With PBE, we obtain for a (11-20)-oriented surface of titanium molybdenum nitride TiMoN2 (#187) (d_slab = 8.5 Å) a DOS within ~0.2 eV of E_F of 0.525 states/eV per atom. Calculations on B1 In1 P2 (#156) with PBE yield a DOS within ~0.2 eV of E_F of 0.104 states/eV per atom. With PBEsol, we obtain for the (11-20) surface of WMoN2 (P3m1) (8.7 Å film) a DOS within ~0.2 eV of E_F of 0.563 states/eV per atom. With PBEsol, we obtain for a (111) surface slab of Cd (thickness ≈ 13 Å, Ge substituted for the outermost Cd) (remark: doubtful) a DOS within ~0.2 eV of E_F of 0.348 states/eV per atom.